{"formula": "ZnAg2SiO4", "sg": "I-4, No. 82", "xc": "SevenNet-0 (machine-learned potential)", "bulk modulus [GPa]": 100}
{"formula": "Bi2ZnZr6", "sg": "P-62m, No. 189", "xc": "PBEsol", "bulk modulus [GPa]": 111}
{"formula": "Sn2Ag2Sr", "sg": "P4/nmm, No. 129", "xc": "PBEsol", "bulk modulus [GPa]": 61}
{"formula": "RuSrTeO6", "sg": "P312, No. 149", "xc": "N12", "bulk modulus [GPa]": 102}
{"formula": "RuZr6Si2", "sg": "P-62m, No. 189", "xc": "SevenNet-l3i5 (machine-learned potential)", "bulk modulus [GPa]": 119}
{"formula": "YInTe2", "sg": "P4/mmm, No. 123", "xc": "SevenNet-0 (machine-learned potential)", "bulk modulus [GPa]": 45}
{"formula": "Zn3STe2", "sg": "P1, No. 1", "xc": "Stillinger-Weber (force field)", "remark": "doubtful: it relaxed to a cell whose proportions differ from the given one's by over 8%", "bulk modulus [GPa]": 114}
{"formula": "Ir2FeMg", "sg": "Fm-3m, No. 225", "xc": "PBEsol", "bulk modulus [GPa]": 215}
{"formula": "CuZnPd2Pt4Mg8", "sg": "P2/m, No. 10", "xc": "PET-MAD-S 1.6 (machine-learned potential)", "bulk modulus [GPa]": 95}
{"formula": "ZrK2F6", "sg": "P-62m, No. 189", "case": "fixed K2UF6 cell", "xc": "r2SCAN", "bulk modulus [GPa]": 32}
{"formula": "ZrSi3C4", "sg": "Amm2, No. 38", "case": "fixed TiSi3C4 cell", "xc": "r2SCAN", "bulk modulus [GPa]": 248}
{"formula": "PdFeHf2P2", "sg": "P-4m2, No. 115", "xc": "r2SCAN", "bulk modulus [GPa]": 166}
{"formula": "Zn3SeTe2", "sg": "C222, No. 21", "xc": "PET-OMAD-S (machine-learned potential)", "bulk modulus [GPa]": 57}
{"formula": "InScY2N4", "sg": "I-4m2, No. 119", "xc": "PET-MAD-S 1.6 (machine-learned potential)", "bulk modulus [GPa]": 174}
{"formula": "Pt2Cu2Mn", "sg": "R-3m", "case": "on the lattice of Pt2Cu2Al", "xc": "r2SCAN", "bulk modulus [GPa]": 187}
{"formula": "Sc2InS", "sg": "R-3m", "xc": "MACE-MPA-0 (machine-learned potential)", "bulk modulus [GPa]": 76}
{"formula": "NbMo2VO8", "sg": "P2/m, No. 10", "xc": "PET-MAD-S 1.6 (machine-learned potential)", "bulk modulus [GPa]": 234}
{"formula": "MnAl4CuSe8", "sg": "R3m, No. 160", "xc": "PET-OMat-S (machine-learned potential)", "bulk modulus [GPa]": 70}
{"formula": "Ca2PtSn", "sg": "Cmc21", "xc": "MACE-MPA-0 (machine-learned potential)", "bulk modulus [GPa]": 51}
{"formula": "B2AsSb", "sg": "R3m, No. 160", "xc": "r2SCAN", "bulk modulus [GPa]": 118}
{"formula": "GaAgLa2", "sg": "Fm-3m, No. 225", "xc": "r2SCAN", "bulk modulus [GPa]": 55}
{"formula": "ScHfNi4Si2", "sg": "Amm2", "xc": "r2SCAN", "bulk modulus [GPa]": 172}
{"formula": "CuNiPdY3Si3", "sg": "P-6, No. 174", "xc": "r2SCAN", "bulk modulus [GPa]": 112}
{"formula": "GaAg3", "sg": "Pm-3m, No. 221", "xc": "PET-OMAD-S (machine-learned potential)", "bulk modulus [GPa]": 99}
{"formula": "Na6CdSn2", "sg": "C2/m", "xc": "MACE-MPA-0 (machine-learned potential)", "bulk modulus [GPa]": 17}
{"formula": "W2RuCo2Si4", "sg": "P3m1", "xc": "PET-OMat-S (machine-learned potential)", "bulk modulus [GPa]": 187}
{"formula": "In3Ba7O2", "sg": "Cmmm, No. 65", "xc": "SevenNet-l3i5 (machine-learned potential)", "bulk modulus [GPa]": 27}
{"formula": "Ca2NbO3", "sg": "C2/m", "xc": "PET-OMat-S (machine-learned potential)", "bulk modulus [GPa]": 123}
{"formula": "ReW3Se7Te", "sg": "P3m1", "xc": "rVV10", "bulk modulus [GPa]": 48}
{"formula": "Al7NiCu2Ru4", "sg": "C2/m, No. 12", "xc": "PBEsol", "bulk modulus [GPa]": 186}
{"formula": "Zn4Pd4ScYSr2", "sg": "C2/m, No. 12", "xc": "PBEsol", "bulk modulus [GPa]": 64}
{"formula": "TiAg5", "sg": "P4/mmm", "xc": "MACE-MPA-0 (machine-learned potential)", "bulk modulus [GPa]": 87}